PBEsol+D3 predicts that a sheet of Ag2TeI6 has an E$_{vac}$ − E$_{VBM}$ of 5.6 eV.